DFT results

formula, symmetry, theory, volume [Å³ per atom]
LaRu2P2, I4/mmm, GGA-PBEsol, 17.1